Computed values

Formula  System  Theory  Minimum Zr-Al distance from the solute [Å]  Minimum Zr-Rh distance from the solute [Å]  QTAIM charge of the Zr solute [e]  V_Vor(Zr solute) [Å^3]
Rh-site Zr at the [1-10] symmetric tilt Σ3 (112) grain boundary in CsCl-type RhAl  optimal segregation site, A = 0.87 nm² per solute atom  DFT (r2SCAN)  2.65  2.88  1.07  15.4